Computed values

Compound  Symmetry  System  Method  Remark  Result
AgIn3P2Se2  P-4m2, No. 115  -  PBEsol  -  lowest zone-center optical phonon frequency (negative if imaginary) 29.55 1/cm
Ba2Bi2O2S3  C2/m, No. 12  -0.75% biaxial strain in the (100) plane  r2SCAN  -  lattice parameter along the a axis 13.73 Å; unit-cell parameter b 4.050 Å; lattice constant c 9.765 Å; theoretical density 6.120 g/cm³; average nearest-neighbor distance 2.438 Å; shortest bond length from O to its first coordination sphere 2.065 Å
VOBr  Pmmn, No. 59  -  r²SCAN+D3(BJ)-ATM  -  largest on-site spin moment 1.647 μB
HfTaPt10  C2/m, No. 12  -2% biaxial strain in the (001) plane  r2SCAN  -  volume 15.5 Å^3/atom
Zr3MoW2Si3  Amm2, No. 38  -  r2SCAN  doubtful  electron-phonon coupling strength λ 1.060; average distance an electron travels between collisions at room temperature 1.315 nm
BeZn4Se3Te2  Imm2  -  r2SCAN  -  ΔH_f -0.69 eV per atom
Sc2S2Se  Immm, No. 71  -  r2SCAN  -  ΔH_f -2.14 eV per atom
Mg2CdZn2S5  I-4m2, No. 119  -1.5% biaxial strain in the (001) plane  HSE06  -  calculated band gap 3.39 eV
AlBN2  P-4m2, No. 115  at 2.5 GPa  B3PW91  -  calculated minimum direct band gap 4.891 eV
LiAuMoO4  I-4, No. 82  -  LDA  doubtful: it relaxed to a cell whose proportions differ from the given one's by over 8%  lowest zone-center optical phonon frequency (negative if imaginary) -43.94 1/cm
YTiZr  P3m1, No. 156  -  rev-vdW-DF2  -  volume 23.2 Å^3/atom
Mo2RhPt  Pmmm, No. 47  -  GAM  -  electronic density of states near the Fermi level (within about 0.2 eV) 0.802 states/eV per atom; mean Fermi speed 3.752 10⁵ m/s
WNi3  Pm-3n, No. 223  -  r2SCAN  -  bulk modulus B 266 GPa
B3P2Sb  P3m1  +0.5% biaxial strain in the (0001) plane  SCAN  -  calculated band gap 0.50 eV
Hg2Cd2Se2TeS  P1, No. 1  -  PET-OMat-S+D3(BJ) (machine-learned potential)  -  lowest zone-center optical phonon frequency (negative if imaginary) 17.72 1/cm
NbVN2  Pmm2, No. 25  1 + 1 superlattice  rMS-RPBEl  -  volume 9.8 Å^3/atom